DFT results

Task: estimate the HISS result for substitutional Ta on the Hf site in ordered Hf0.5Zr0.5O2 (space group Pc) (N↑ − N↓ equivalent to 0 μB at q = +1 and 1 μB at q = 0) (remark: such values missed their lab check).
Answer: vertical emission energy for radiative capture of an electron by the defect in charge state +1 0.34 eV and E_abs for electron photoemission to the conduction band from q = 0 (vertical) 2.36 eV

Q: What does HSE06 hybrid DFT give for Co on Al's site in alpha-Al2O3 (space group R-3c) (net spin 3 μB at charge -1 and 2 μB at charge -2) (remark: such energies were too low in their lab check)?
A: The vertical emission energy for radiative capture of an electron by the defect in charge state -1 is 0.27 eV, the E_abs for electron photoemission to the conduction band from q = -2 (vertical) is 2.50 eV, the photon energy of vertical emission on hole capture at charge -2, if radiative is 5.62 eV and the vertical hole photoionization energy of the defect in charge state -1 is 7.84 eV.

Q: What does DD-r2SCAN give for the vacancy–vacancy complex (V_O–V_Hf) in monoclinic HfO2 (O site with 3 Hf ligands, mean bond length 2.08 Å, net spin moment 1 μB when the charge is +1 and 0 μB when it is 0) (remark: the host also self-traps holes; such values missed their lab check)?
A: The photon energy of vertical emission on hole capture at charge 0, if radiative is 0.23 eV and the vertical hole photoionization energy of the defect in charge state +1 is 3.53 eV.

Task: estimate the DD-r2SCAN result for substitutional Ba on the Zr site in baddeleyite (ZrO2) (N↑ − N↓ equivalent to 2 μB at q = +2 and 1 μB at q = +1) (remark: the same atoms are lower as another defect; such values missed their lab check).
Answer: vertical emission energy for radiative capture of an electron by the defect in charge state +2 3.56 eV